First-principles data

amorphous SiO2 with 4.1 OH per nm², 1,2,4-triazole adsorbed, 1.45 nm² cell, gas at 10 Pa
functional: transition-state theory on rev-vdW-DF2//r2SCAN+rVV10
remark: not checked against measurements; one patch of a glass that a learned potential made; the slab has a lower form
log10 of the equilibrium fractional coverage by the intact molecule, ignoring reactions (250 °C): -2.5